Task: estimate the r2SCAN meta-GGA result for Sc2NiSi (space group P21/m).
Answer: width of the hyperbolic frequency range 0.00 eV and mean imaginary dielectric constant ε₂ due to interband transitions at wavelengths of 800 to 2500 nm 36

Q: What does r2SCAN meta-GGA give for In2Au5Ca (space group Immm)?
A: The width of the hyperbolic frequency range is 0.00 eV and the mean imaginary dielectric constant ε₂ due to interband transitions at wavelengths of 800 to 2500 nm is 51.

Q: What does r2SCAN meta-GGA give for PtMo3V4 (space group P4/mmm)?
A: The width of the hyperbolic frequency range is 0.00 eV and the mean imaginary dielectric constant ε₂ due to interband transitions at wavelengths of 800 to 2500 nm is 80.

Q: What does r2SCAN meta-GGA give for Au5Ba (space group P6/mmm)?
A: The width of the hyperbolic frequency range is 0.00 eV and the mean imaginary dielectric constant ε₂ due to interband transitions at wavelengths of 800 to 2500 nm is 21.

Task: estimate the r2SCAN meta-GGA result for Au4Rh (space group I4/m).
Answer: width of the hyperbolic frequency range 0.00 eV and mean imaginary dielectric constant ε₂ due to interband transitions at wavelengths of 800 to 2500 nm 29

Q: What does r2SCAN meta-GGA give for In3Au2Ca3 (space group P-62m)?
A: The width of the hyperbolic frequency range is 0.00 eV and the mean imaginary dielectric constant ε₂ due to interband transitions at wavelengths of 800 to 2500 nm is 38.

Q: What does r2SCAN meta-GGA give for Pt2NiCo (space group Pmmm)?
A: The width of the hyperbolic frequency range is 0.00 eV and the mean imaginary dielectric constant ε₂ due to interband transitions at wavelengths of 800 to 2500 nm is 45.

Task: estimate the r2SCAN meta-GGA result for ordered Mg1.5Zn3.5Pd (space group R-3m).
Answer: width of the hyperbolic frequency range 0.00 eV and mean imaginary dielectric constant ε₂ due to interband transitions at wavelengths of 800 to 2500 nm 59

Q: What does r²SCAN+rVV10 give for BiIn2Ba (space group P4/mmm)?
A: The width of the hyperbolic frequency range is 0.00 eV and the mean imaginary dielectric constant ε₂ due to interband transitions at wavelengths of 800 to 2500 nm is 49.

Task: estimate the r2SCAN meta-GGA result for La3RhAu (space group Cmcm).
Answer: width of the hyperbolic frequency range 0.00 eV and mean imaginary dielectric constant ε₂ due to interband transitions at wavelengths of 800 to 2500 nm 43

Task: estimate the r2SCAN meta-GGA result for IrRuLa6 (space group R-3).
Answer: width of the hyperbolic frequency range 0.00 eV and mean imaginary dielectric constant ε₂ due to interband transitions at wavelengths of 800 to 2500 nm 37

Q: What does r2SCAN meta-GGA give for Sc5GeS5 (space group C2/m)?
A: The width of the hyperbolic frequency range is 0.00 eV and the mean imaginary dielectric constant ε₂ due to interband transitions at wavelengths of 800 to 2500 nm is 3.6.

Task: estimate the r2SCAN meta-GGA result for Cu4La5P4O4Cl2 (space group I4/mmm).
Answer: width of the hyperbolic frequency range 0.54 eV and mean imaginary dielectric constant ε₂ due to interband transitions at wavelengths of 800 to 2500 nm 4.8

Task: estimate the r2SCAN meta-GGA result for ordered Zr0.5Ti0.5Mn (space group P4/mmm).
Answer: width of the hyperbolic frequency range 0.00 eV and mean imaginary dielectric constant ε₂ due to interband transitions at wavelengths of 800 to 2500 nm 23

Q: What does r2SCAN meta-GGA give for Ca2ScAu4Ga3 (space group P-4m2)?
A: The width of the hyperbolic frequency range is 0.00 eV and the mean imaginary dielectric constant ε₂ due to interband transitions at wavelengths of 800 to 2500 nm is 41.

Task: estimate the r2SCAN meta-GGA result for Sc4ZnSnN2 (space group P-6m2).
Answer: width of the hyperbolic frequency range 0.00 eV and mean imaginary dielectric constant ε₂ due to interband transitions at wavelengths of 800 to 2500 nm 33

Task: estimate the r2SCAN meta-GGA result for BiGaPt5 (space group P4/mmm).
Answer: width of the hyperbolic frequency range 0.00 eV and mean imaginary dielectric constant ε₂ due to interband transitions at wavelengths of 800 to 2500 nm 61

Task: estimate the r2SCAN meta-GGA result for Mg3CuGa12 (space group P4/mmm).
Answer: width of the hyperbolic frequency range 0.00 eV and mean imaginary dielectric constant ε₂ due to interband transitions at wavelengths of 800 to 2500 nm 106

Task: estimate the r2SCAN meta-GGA result for ZnPt2Y2 (space group Immm).
Answer: width of the hyperbolic frequency range 0.00 eV and mean imaginary dielectric constant ε₂ due to interband transitions at wavelengths of 800 to 2500 nm 31

Q: What does r²SCAN+rVV10 give for Y4S3 (space group R-3m)?
A: The width of the hyperbolic frequency range is 0.00 eV and the mean imaginary dielectric constant ε₂ due to interband transitions at wavelengths of 800 to 2500 nm is 42.

Q: What does r2SCAN meta-GGA give for Mn2FeAl (space group P4mm)?
A: The width of the hyperbolic frequency range is 0.00 eV and the mean imaginary dielectric constant ε₂ due to interband transitions at wavelengths of 800 to 2500 nm is 38.

Task: estimate the r2SCAN meta-GGA result for AlRh6Mg5 (space group Immm).
Answer: width of the hyperbolic frequency range 0.00 eV and mean imaginary dielectric constant ε₂ due to interband transitions at wavelengths of 800 to 2500 nm 16

Q: What does r2SCAN meta-GGA give for AlIrMg (space group P-62m)?
A: The width of the hyperbolic frequency range is 0.00 eV and the mean imaginary dielectric constant ε₂ due to interband transitions at wavelengths of 800 to 2500 nm is 44.

Q: What does r2SCAN meta-GGA give for Cu2ScY (space group Amm2)?
A: The width of the hyperbolic frequency range is 0.00 eV and the mean imaginary dielectric constant ε₂ due to interband transitions at wavelengths of 800 to 2500 nm is 41.